Relaxed structures from a DFT study of atomic P adsorbed on Rh(100)

They can include metastable forms and reference structures, such as a clean host or a free molecule. Learned potentials proposed many of the starting structures, and made any amorphous part.

A slab (PRh80), relaxed in rev-vdW-DF2 with the first 48 atoms held:
81
Lattice="10.7803 0 0 0 10.7803 0 0 0 22.5" pbc="T T F"
Rh 0 0 6
Rh 2.695 0 6
Rh 5.39 0 6
Rh 8.085 0 6
Rh 0 2.695 6
Rh 2.695 2.695 6
Rh 5.39 2.695 6
Rh 8.085 2.695 6
Rh 0 5.39 6
Rh 2.695 5.39 6
Rh 5.39 5.39 6
Rh 8.085 5.39 6
Rh 0 8.085 6
Rh 2.695 8.085 6
Rh 5.39 8.085 6
Rh 8.085 8.085 6
Rh 1.347 1.347 7.906
Rh 4.043 1.347 7.906
Rh 6.738 1.347 7.906
Rh 9.433 1.347 7.906
Rh 1.347 4.043 7.906
Rh 4.043 4.043 7.906
Rh 6.738 4.043 7.906
Rh 9.433 4.043 7.906
Rh 1.347 6.738 7.906
Rh 4.043 6.738 7.906
Rh 6.738 6.738 7.906
Rh 9.433 6.738 7.906
Rh 1.347 9.433 7.906
Rh 4.043 9.433 7.906
Rh 6.738 9.433 7.906
Rh 9.433 9.433 7.906
Rh 0 0 9.811
Rh 2.695 0 9.811
Rh 5.39 0 9.811
Rh 8.085 0 9.811
Rh 0 2.695 9.811
Rh 2.695 2.695 9.811
Rh 5.39 2.695 9.811
Rh 8.085 2.695 9.811
Rh 0 5.39 9.811
Rh 2.695 5.39 9.811
Rh 5.39 5.39 9.811
Rh 8.085 5.39 9.811
Rh 0 8.085 9.811
Rh 2.695 8.085 9.811
Rh 5.39 8.085 9.811
Rh 8.085 8.085 9.811
Rh 4.042 1.346 11.739
Rh 9.433 1.348 11.729
Rh 1.342 1.353 11.715
Rh 6.743 1.353 11.713
Rh 1.346 4.043 11.729
Rh 4.042 4.043 11.737
Rh 6.738 4.043 11.73
Rh 9.433 4.043 11.726
Rh 1.342 6.732 11.714
Rh 4.042 6.739 11.74
Rh 6.743 6.732 11.714
Rh 9.432 6.737 11.729
Rh 1.349 9.432 11.74
Rh 4.042 9.433 11.748
Rh 6.736 9.433 11.74
Rh 9.433 9.433 11.737
Rh 2.662 0.034 13.639
Rh 5.425 0.033 13.639
Rh 8.093 0.007 13.551
Rh 10.773 0.007 13.55
Rh 0.002 2.694 13.552
Rh 2.69 2.703 13.551
Rh 5.399 2.702 13.55
Rh 8.086 2.694 13.552
Rh 0.002 5.391 13.552
Rh 2.689 5.383 13.551
Rh 5.398 5.382 13.551
Rh 8.085 5.391 13.552
Rh 2.662 8.052 13.639
Rh 5.424 8.051 13.639
Rh 8.093 8.079 13.551
Rh 10.773 8.078 13.55
P 4.044 9.433 14.845
